Computed values

Task: estimate the r²SCAN+rVV10 result for BaZrSeS₂ (space group Pnma).
Answer: mean atomic volume 25.9 Å³/atom

Q: What does DFT-r2SCAN give for the (0001) surface of Mg2NCl (space group R-3m)?
A: The E_vac − E_VBM is 5.84 eV.

Task: estimate the DFT-r2SCAN result for BiSc₂SbO₆ (space group R3).
Answer: K0 42 GPa

Q: What does DFT-r2SCAN give for Zr₃Si₂As₄ (space group Pnma)?
A: The enthalpy of formation is -0.88 eV atom⁻¹.

Q: What does r²SCAN+rVV10 give for K2NH2 (space group C2)?
A: The G-modulus is 2 GPa and the E is 5 GPa.

Q: What does r²SCAN+rVV10 give for Ba₃Pd₂O₄Br₂ (space group I4/mmm)?
A: The mass density is 6.55 g/cc, the energy above the lowest-energy combination of other phases is 38 meV/atom, the cohesive energy is 4.75 eV atom⁻¹ and the D(EF) is 0.18 per eV per atom.

Q: What does r²SCAN+rVV10 give for CrVO₂F₆ (space group Cm)?
A: The mass density is 3.08 g/cc, the energy above the lowest-energy combination of other phases is 73 meV/atom and the cohesive energy is 4.57 eV atom⁻¹.

Q: What does DFT-r2SCAN give for a dilute Cu solute in Hf₅B₆ (space group Cmmm)?
A: The enthalpy of solution of Cu is 0.99 eV, the solution energy of Cu referenced to its chemical potential at saturation is 1.45 eV, the lattice volume change per dissolved copper atom is 9.2 Å^3 and the enthalpy of solution at saturation relative to that from the pure element is 0.46 eV.